DFT results

GLLB-SC predicts that CdGe₂I₆ (P3̄m1, no. 164) has a mean electron mass of 0.68 electron masses.